Calculated properties

Hf2VN3 (P-3m1, No. 164), Ta_V center, 1 out of 4 | PBEsol (remark: doubtful) | DOS near EF (about ±0.4 eV) 0.447 states/eV per atom